Formula  Case  Method  Remark  Result
bare Ge(100), with buckled dimers (p(2×2))  C atom (bonded to N and 2 C; one of 2 alike) of intact adsorbed benzotriazole, coverage 0.78 per nm²  r2SCAN+rVV10  -  d(C–N) 1.37 Å; C-C bond distance 1.40 Å; z − z(top heavy atom of the adsorbate-free surface) 2.2 Å
OH-terminated amorphous InGaZnO4 (6.9 OH nm⁻²)  C atom (in C8H20N2OTa; bonded to N and 3 C) of the adsorbed product of the step O-Ta(NtBu)(NEt2)2* + H2O → O-Ta(NtBu)(NEt2)(OH)* + HNEt2 (earlier: Ta(NtBu)(NEt2)3 binds at O-H and loses NEt2 as HNEt2), adsorbed at an areal density of 0.86/nm²  r2SCAN+rVV10  one small patch, and a learned potential made the glass; the surface is metastable, as it has a lower form; the product may have lower forms  d(C–N) 1.43 Å; C-C bond distance 1.53 Å; z − z(top heavy atom of the adsorbate-free surface) 1.8 Å
hexagonal BN  defect pair of a N antisite on the B site and a C-on-B substitution, q = 0, C1, experimental lattice constants  DFT-HSE06  -  minimum C-N bond distance at the defect site 1.277 Å; average N–N bond length over 2 bonds to the defect N 1.403 Å